Calculated properties

When a Ga atom (neighbours O at 1.83, 1.85 and 1.87 Å; H at 1.60 Å; nearest metal Zn at 2.89 Å; 1.6 Å from the defect) at an O vacancy holding one H (charge +1; as H on metal; the missing O was bonded to 1 In and 2 Ga; nearest metals Ga at 1.7 Å, In at 2.2 Å, Ga at 2.5 Å, Zn at 3.0 Å and Ga at 3.5 Å) in low-density non-crystalline InGaZnO₄ (mass density 5.53 g/cm³) is calculated with HSE06 ΔSCF on r²SCAN geometries (remark: not checked against measurements; a learned potential made the glass; without the cell's charged background, about 0.2 eV higher per unit of positive charge), the XPS chemical shift ΔEb of the Ga 2p level relative to its mean in the defect-free film is 0.10 eV.